| Compound | Symmetry | Theory | Result |
|---|---|---|---|
| Sc3NiRh2In3 | #189 | r²SCAN | perceptual lightness L* 77; CIELAB red-green coordinate a* -1; b* (CIELAB color) 3; CIELAB chroma C* 3 |
| BaFeRuAs2 | #119 | r²SCAN | abs(CQ) for As 10.5 MHz; highest ν_NQR(As) 5.96 MHz |
| Rb5GdO4 | #59 | r²SCAN+rVV10 | VBM offset between the two spin channels 0.02 eV; width of the fully spin-polarized energy window above the CBM 0.03 eV |
| C6H6AgClN4O4 | P-1 | r²SCAN+rVV10 | E_form -0.03 eV/atom |
| LaPt2GaSi | #129 | r²SCAN | C_abs/V of a small sphere in water (400–700 nm) 21 μm²/μm³; C_abs/V of a small sphere in water (700–1350 nm) 6.1 μm²/μm³ |
| TiNi14Si | #123 | r²SCAN | d ln M/d ln V 1.54; bulk modulus B 217 GPa |
| SrSiO3 | #19 | r²SCAN | n(Si 3p) per atom summed over filled states 0.9; silicon 3p band centre (filled states only, valence band top at zero) -3.77 eV; n(O 2p) per atom summed over filled states 5.2; oxygen 2p band centre (filled states only, valence band top at zero) -2.00 eV |
| Fe2Pd9Au | #123 | r²SCAN | size of the spin moment per iron atom with spin-orbit interaction included 3.55 μ_B; total spin moment (SOC included) 9.47 μB per formula unit |
| KAgYCl5 | #15 | r²SCAN+rVV10 | E_form -2.07 eV/atom |
| HfPt5Zn4 | #123 | r²SCAN | bulk resistivity times mean free path along the axis where the product is largest 19.2 ×10⁻¹⁶ Ω m² |
| Y2ScZr | #38 | r²SCAN | E_form 0.08 eV/atom |
| YScAu4 | #123 | r²SCAN | volume per atom 19.6 Å^3/atom |
| Fe2Co7Ni | #12 | r²SCAN | bare plasma frequency ωpl 6.55 eV; root-mean-square Fermi velocity 4.71 ×10⁵ m/s; ρ0 × λ 8.07 ×10⁻¹⁶ Ω m²; smallest intraband plasma frequency 6.14 eV; maximum plasma frequency 7.12 eV; resistivity–mean free path product along the best axis 5.90 ×10⁻¹⁶ Ω m² |
| AgWO4 | P2/c | r²SCAN shifted to the HSE06 gap | index of refraction at 589 nm along a principal axis tilted 41° from a 2.17; 589 nm refractive index for polarization 38° off the c-axis 1.50; real part of the refractive index for E ∥ b at 589 nm 2.52 |
| SrZnSn(PO4)2 | #2 | r²SCAN | elastic constant C44 27.1 GPa; elastic constant C55 28.5 GPa; elastic constant C66 31.0 GPa; elastic constant C14 -5.8 GPa; elastic constant C15 -24.4 GPa; elastic constant C16 16.2 GPa |
| NaSr2NpO6 | P21/c | r²SCAN | electron DOS mass mde 46 mₑ; electron effective density of states (Nc) at 300 K 7.9e+21 cm^-3; gap to the next-higher conduction band 0.00 eV; effective mass (holes) 5.7 mₑ; m*_DOS,h 9.9 mₑ; valence band effective density of states Nv at 300 K 7.8e+20 cm^-3 |